Simulation summary

In3Al2As4Sb [C2], Mg substituting for Al (next to 4 As), 1 in 6 / r²SCAN / calculated widest gap near the Fermi level: 0.596 eV / calculated gap between filled and empty levels: 0.000 eV
Co1 Ni4 Pt5 [P4/mmm] / TM / density of states within about 0.4 eV of the Fermi level: 1.209 states/eV per atom / spin polarisation near the Fermi level: -43.36 % / largest spin moment on one atom: 1.959 μB
MnFe3PtNi3 [Imm2] / GGA-PBEsol / density of states within about 0.4 eV of the Fermi level: 1.083 states/eV per atom / spin polarisation near the Fermi level: 3.81 % / largest spin moment on one atom: 2.654 μB
Al1 Ga4 Sb5 [I$\bar{4}$m2], Ge$_{\mathrm{Sb}}$ (site 1 of 3), 1 in 15 / r²SCAN+rVV10 (remark: doubtful: it includes the strain energy of another functional's geometry) / substitution energy: 0.79 eV
In2 Mg9 Sn1 [P4/mmm], V$_{\mathrm{Mg}}^{0}$ (site 4 of 4), 24-atom cell, from the pure elements / GGA-PBEsol / formation energy: 0.82 eV
CuMoO$_{4}$-III, Ru$_{\mathrm{Cu}}$, 1 in 4 / GGA-PBEsol (remark: not the ground state; doubtful) / density of states within about 0.4 eV of the Fermi level: 0.438 states/eV per atom / net spin moment of the cell: 2.997 μB / largest spin moment on one atom: 0.906 μB
Na1 Rb1 S1(100) [P4/nmm], 4.7 Å film / TASK / ionization potential: 2.23 eV
Pt4 S3 Se5, V$_{\mathrm{Se}}^{0}$ (site 3 of 5) in a sheet, 36-atom cell, from the pure elements / rev-vdW-DF2 / formation energy: 2.04 eV
Al3 Fe1 Sc4 [P4/mmm] / GGA-PBEsol (remark: without LO-TO splitting) / highest zone-center phonon: 329 cm-1
Mg2LaZn4 [I4/mmm], (100) surface, 10.4 Å film / BEEF-vdW (remark: doubtful) / density of states within about 0.2 eV of the Fermi level: 0.516 states/eV per atom
Cr12GaSn2 [I4/m] / MACE-MPA-0 (machine-learned potential) / bulk modulus: 166 GPa
Se2 Te1 Zn3 [I2$_{1}$2$_{1}$2$_{1}$] / EV93 / onset of strong absorption (10 per μm): 2.640 eV / reflectance at 589 nm: 31.81 % / refractive index at 589 nm: 3.577 / extinction coefficient at 589 nm: 0.183 / refractive index at 193 nm: 1.600 / extinction coefficient at 193 nm: 2.224